Calculated properties

amorphous SiO2 with 4.1 OH per 100 Å² of surface, W(CO)6 adsorbed on a full inhibitor layer of (dimethylamino)trimethylsilane (bound by SiMe3(NMe2) + H* → SiC3H9* + C2H7N; 2.8 per nm²), cell footprint 1.45 nm² by HSE06-D3(BJ)//r2SCAN+rVV10 (remark: not checked against measurements; one patch of a glass that a learned potential made; the slab has a lower form) -> energy change on adsorption of the intact molecule (negative if bound) -0.64 eV
bare Ru(0001), dicarbonyl(cyclopentadienyl)cobalt adsorbed on a full inhibitor layer of acetylacetone (enol) (bound by Hacac → C5H7O2* + ½ H2; 2.5 per nm²), 1.57 nm² cell by r2SCAN+rVV10 (remark: not checked against measurements; it binds more strongly between the inhibitors) -> energy change on adsorption of the intact molecule (negative if bound) -0.75 eV
amorphous Si3N4 surface with 4.3 NH2 nm⁻² and 4.3 NH nm⁻², dicarbonyl(cyclopentadienyl)(ethyl)ruthenium adsorbed, cell footprint 1.16 nm² by ωB97M-V//r2SCAN+rVV10 (remark: not checked against measurements; one patch of a glass that a learned potential made; the slab has a lower form) -> energy change on adsorption of the intact molecule (negative if bound) -0.87 eV
W(110) (clean surface), MoCl5 adsorbed on a full inhibitor layer of benzotriazole (bound by benzotriazole → C6H5N3*; 2.0 per nm²), cell footprint 1.48 nm² by rev-vdW-DF2//r2SCAN+rVV10 (remark: not checked against measurements) -> energy change on adsorption of the intact molecule (negative if bound) -1.77 eV